intermetallic TaPt₂Pd [Pmmn], (1 0 0) facet, 13.6 Å film by PET-OMAD-S (machine-learned potential) → surface energy per unit area 2.04 J m⁻²